Compound; System; Method; Remark; Result
[Cd(C6H5N3)(H2O)5]2+ in water; "octahedral, singlet, ligand bound by 1 ring N, protonated at ring N; ligand, in any protonation state: benzotriazole"; ωB97M-V/SMD//B3LYP-D4 with no outer waters; -; "Cd-N(ring) bond order (Wiberg) 0.16; min. Cd–O(aqua) Wiberg bond order (WBO) 0.09; largest Cd–water Wiberg bond order 0.11"
gas-phase bond fission of ZrClBr3 yielding ZrBr3 + Cl; -; CCSD(T)//ωB97X-D3(BJ); not checked against measurements; energy required to break the bond at T = 0 K 4.87 eV
amorphous indium gallium zinc oxide with an atomic ratio of In:Ga:Zn = 2:1:1; "O atom (neighbours Ga at 1.89 Å (which has 4 O), Zn at 1.90 Å (3 O), Ga at 1.93 Å (4 O); 2.42 Å from the defect) at an O vacancy (charge +1; the missing O was bonded to 1 In, 2 Ga and 1 Zn; nearest metals Ga at 1.8 Å, Ga at 1.9 Å, In at 2.2 Å, Zn at 2.2 Å and In at 3.7 Å)"; r²SCAN; "not checked against measurements; a learned potential made the glass; this form is never the stable one in HSE06"; "A_iso(¹⁷O) -59.2 MHz; principal ¹⁷O HFCC (smallest in magnitude) -50.9 MHz; ¹⁷O HFC tensor principal value of intermediate magnitude -50.9 MHz; largest-magnitude principal component of the oxygen-17 hyperfine interaction -75.7 MHz"
solution reaction HCl + Sn(OH)3(OSn(OH)3) → SnCl(OH)3 + Sn(OH)4 (solvent: water); un-ionized molecules at 1 M in pure water, without explicit solvation; LC-ωPBE-D3(BJ)/SMD//B3LYP-D4; checked against only a few measurements; G(products) − G(reactants) at 25 °C -63.0 kJ/mol